{"compound": "wolframite-type manganese molybdate", "method": "r2SCAN+U+rVV10", "shear elastic modulus [GPa]": 47, "Young's modulus [GPa]": 126}
{"compound": "scheelite-type barium molybdate", "method": "r2SCAN+U+rVV10", "shear elastic modulus [GPa]": 27, "Young's modulus [GPa]": 71}
{"compound": "Ca3Ga2Si3O12", "space_group": "Ia-3d", "method": "r²SCAN", "shear elastic modulus [GPa]": 94, "Young's modulus [GPa]": 236}
{"compound": "PrRh2Sn4", "space_group": "Pnma", "method": "r²SCAN", "shear elastic modulus [GPa]": 47, "Young's modulus [GPa]": 123}
{"compound": "TiNbMo", "space_group": "Fmm2", "method": "r2SCAN+rVV10", "shear elastic modulus [GPa]": 44, "Young's modulus [GPa]": 121}
{"compound": "Y4Cd3In", "space_group": "R-3m", "method": "r2SCAN+rVV10", "shear elastic modulus [GPa]": 34, "Young's modulus [GPa]": 87}
{"compound": "GaVMoO7", "space_group": "P-1", "method": "r2SCAN+U", "shear elastic modulus [GPa]": 29, "Young's modulus [GPa]": 77}
{"compound": "calcium hexaboride", "space_group": "No. 221", "experimental value": "Young's modulus = 451 GPa (298 K)", "method": "r²SCAN", "shear elastic modulus [GPa]": 92, "Young's modulus [GPa]": 231}
{"compound": "Al2S8Zn5", "space_group": "No. 119", "method": "r2SCAN+rVV10", "shear elastic modulus [GPa]": 34, "Young's modulus [GPa]": 88}
{"compound": "GaLa2Zn7", "space_group": "No. 115", "method": "r²SCAN", "shear elastic modulus [GPa]": 38, "Young's modulus [GPa]": 97}
{"compound": "SrTe2Tl2", "space_group": "No. 166", "method": "r2SCAN+rVV10", "shear elastic modulus [GPa]": 15, "Young's modulus [GPa]": 38}
{"compound": "zinc arsenate", "space_group": "No. 14", "method": "r²SCAN", "shear elastic modulus [GPa]": 27, "Young's modulus [GPa]": 73}
{"compound": "Al4LaPt", "space_group": "No. 63", "method": "r²SCAN", "shear elastic modulus [GPa]": 59, "Young's modulus [GPa]": 145}
{"compound": "BiCa2F2", "space_group": "No. 139", "method": "r²SCAN", "shear elastic modulus [GPa]": 27, "Young's modulus [GPa]": 69}
{"compound": "CaSe4Tb2", "space_group": "No. 62", "method": "r2SCAN+rVV10", "shear elastic modulus [GPa]": 28, "Young's modulus [GPa]": 74}
{"compound": "indium manganite", "space_group": "No. 194", "method": "r²SCAN", "shear elastic modulus [GPa]": 70, "Young's modulus [GPa]": 188}
{"compound": "CaLiP", "space_group": "No. 62", "method": "r²SCAN", "shear elastic modulus [GPa]": 40, "Young's modulus [GPa]": 95}
{"compound": "CuZr2S4", "space_group": "Fd-3m", "method": "r2SCAN+rVV10", "shear elastic modulus [GPa]": 33, "Young's modulus [GPa]": 90}
{"compound": "chromium gallium carbide MAX phase", "method": "GGA-PBEsol", "shear elastic modulus [GPa]": 129, "Young's modulus [GPa]": 317}
{"compound": "N2OS3", "space_group": "No. 9", "method": "r2SCAN+rVV10", "shear elastic modulus [GPa]": 6, "Young's modulus [GPa]": 15}
{"compound": "BGa3Ta5", "space_group": "No. 193", "method": "r²SCAN", "shear elastic modulus [GPa]": 141, "Young's modulus [GPa]": 345}
{"compound": "Ni6Al2B", "space_group": "Fm-3m", "method": "r2SCAN+rVV10", "shear elastic modulus [GPa]": 68, "Young's modulus [GPa]": 183}
{"compound": "double perovskite Ca2CoO6W", "method": "r2SCAN+U", "shear elastic modulus [GPa]": 72, "Young's modulus [GPa]": 187}
{"compound": "ordered HgTe0.8S0.2", "space_group": "No. 44", "method": "r2SCAN+rVV10", "shear elastic modulus [GPa]": 13, "Young's modulus [GPa]": 36}
{"compound": "KAgZrS3", "space_group": "Cmcm", "method": "r2SCAN+rVV10", "shear elastic modulus [GPa]": 26, "Young's modulus [GPa]": 65}
{"compound": "sodium zinc orthosilicate", "space_group": "No. 7", "method": "r2SCAN+rVV10", "shear elastic modulus [GPa]": 33, "Young's modulus [GPa]": 89}
{"compound": "Al3RhTa2", "space_group": "No. 194", "method": "r²SCAN", "shear elastic modulus [GPa]": 116, "Young's modulus [GPa]": 289}
{"compound": "ordered Cs0.75K0.25", "space_group": "No. 194", "method": "r2SCAN+rVV10", "shear elastic modulus [GPa]": 1, "Young's modulus [GPa]": 2}
{"compound": "CdP4", "space_group": "P21/c", "method": "GGA-PBEsol", "shear elastic modulus [GPa]": 30, "Young's modulus [GPa]": 77}
{"compound": "Sn4As3", "space_group": "R-3m", "method": "r2SCAN+rVV10", "shear elastic modulus [GPa]": 37, "Young's modulus [GPa]": 91}
{"compound": "Ca2LiSi3", "space_group": "No. 58", "method": "r²SCAN", "shear elastic modulus [GPa]": 39, "Young's modulus [GPa]": 94}
{"compound": "OsTi3Zr2", "space_group": "No. 166", "method": "r²SCAN", "shear elastic modulus [GPa]": 52, "Young's modulus [GPa]": 140}